Computed values

[PBEsol on HSE06 geometries] wurtzite ZnO (space group P63mc), vacancy of O next to a vacancy of Zn, charge +2, spin 1, about Cs symmetry, nucleus: Zn with 4 O at 1.94 to 2.01 Å, 2.01 Å from the atom with the most spin, mean of 2 alike, the lower in isotropic coupling's size of 2 such: ⁶⁷Zn electric quadrupole coupling e²qQ/h = 11.1 MHz, Voronoi spin population of the atom = 0.018 electrons